LDA (VWN) run on Re3Ge (I4/mmm, no. 139) finished: N(E) within ~0.2 eV of E_F = 1.157 states/eV per atom, average electron speed at the Fermi level = 3.962 10⁵ m/s
vdW-DF-C09 run on Sr4AuZn3 (Pmm2), -3% biaxial strain in the (001) plane finished: N(E) within ~0.2 eV of E_F = 0.694 states/eV per atom, average in-plane stress (σ_xx + σ_yy)/2 (tensile > 0) = -1.759 GPa
HSE06 run on Hf4Co2NiPt (Pm), at 20 GPa finished: N(E) within ~0.2 eV of E_F = 0.438 states/eV per atom
r²SCAN run on Ti2CuSb3 (P-4m2, no. 115), shear strain of +5.4% between the [100] and [001] directions finished: N(E) within ~0.2 eV of E_F = 0.681 states/eV per atom, total energy per atom referenced to zero strain = 7.826 meV atom⁻¹, shear stress σ_s = 2.336 GPa
HSE06 run on AuCu3-type Sn3U (remark: not the ground state) finished: N(E) within ~0.2 eV of E_F = 0.533 states/eV per atom
r²SCAN run on ordered Ta0.25Nb0.75As0.25P0.75 (Cm, no. 8), at 5 GPa finished: N(E) within ~0.2 eV of E_F = 0.120 states/eV per atom
HSE06 run on ZrHf4N4 (I4/m, no. 87), ε_biax = -1% in the (001) plane (remark: doubtful: the average over energy may be far from the value at the Fermi level itself, and can even change the other way) finished: N(E) within ~0.2 eV of E_F = 0.366 states/eV per atom
vdW-DF-C09 run on W3Ta5 (R32, no. 155), +1% [0001] uniaxial strain finished: N(E) within ~0.2 eV of E_F = 1.093 states/eV per atom
TASK run on Cu2Pd3W (P4/mmm, no. 123) finished: N(E) within ~0.2 eV of E_F = 0.501 states/eV per atom
PBEsol run on SnAg3Pt4 (I4/mmm, no. 139), ε_biax = -2.4% in the (110) plane (remark: doubtful: the k-mesh, or the interpolation on it, may be too coarse) finished: N(E) within ~0.2 eV of E_F = 0.343 states/eV per atom
TPSS run on NbFeIrNi (Pmmm), -1.5% biaxial strain in the (001) plane finished: N(E) within ~0.2 eV of E_F = 0.485 states/eV per atom, average electron speed at the Fermi level = 4.221 10⁵ m/s, near-E_F spin polarization = -51.60 %, maximum local spin moment = 1.916 μ_B
r²SCAN run on Co5Cr2Ta (Cmmm, no. 65) finished: N(E) within ~0.2 eV of E_F = 1.083 states/eV per atom, G_Hill = 125.3 GPa, Young's modulus (Voigt–Reuss–Hill average) = 325.0 GPa, Hill-averaged Poisson ratio = 0.297, isotropic aggregate V_P = 6.376 km s⁻¹, polycrystalline shear wave velocity = 3.426 km s⁻¹